{"compound": "rutile CrO2", "system": "(001) face, 7.2 Å film", "method": "r2SCAN", "ionization potential [eV]": 6.45}